First-principles data

DFT (r2SCAN) predicts that GeSi₄C₅ (P3m1) has a volume of 10.6 Å³ per atom.